PET-MAD-S 1.6 (machine-learned potential) gives Hg4SSe3 (space group Pm) a B0 of 48 GPa.
LDA predicts that MgSc2ZrO (space group P4/mmm) has an elastic modulus C33 of 225.2 GPa, an elastic modulus C44 of 69.04 GPa, a Poisson's ratio νH in the Hill approximation of 0.240, a polycrystalline longitudinal sound velocity of 6.880 km s⁻¹, a polycrystalline transverse sound velocity of 4.024 km s⁻¹ and a ΘD (elastic) of 517.1 K.
HSE06 predicts that ordered Mg₀.₅Zn₀.₅O (space group P4/mmm) (under 5 GPa pressure) has a calculated band gap of 3.50 eV. Experimentally, Mg0.5Zn0.5O (alloy) has a band gap of 4.5 eV (film, metastable solid solution).
OFR2 predicts that SrCaMgGa (space group F-43m) has an atomic volume of 28.4 Å^3/atom.
PET-MAD-S 1.6 (machine-learned potential) predicts that SnGe (space group I212121) has an atomic volume of 29.0 Å^3/atom.
HSE06 predicts that Cr2MoVN4 (space group P3m1) (+2.4% biaxial strain in the (0001) plane, other dimensions held) has a density of states within about 0.2 eV of the Fermi energy of 0.361 states/eV per atom, an E_strain of 25.29 meV per atom and an average in-plane stress (tensile positive) of 18.39 GPa.
rVV10 predicts that AgAuBr2Cl2 (space group P-1) (-4.5% biaxial strain in the (001) plane, other dimensions held) has an E_strain of 20.17 meV per atom and an average in-plane stress (tensile positive) of -3.192 GPa.
PET-MAD-S 1.6 (machine-learned potential) predicts that intermetallic Y₂AgAl₇ (space group P4̄m2) has a Voigt–Reuss–Hill shear modulus of 28.79 GPa, a Hill-averaged Young's modulus of 76.53 GPa, an elastic modulus C11 of 107.5 GPa, an elastic modulus C12 of 47.17 GPa, an elastic modulus C13 of 60.31 GPa and an elastic modulus C33 of 128.0 GPa.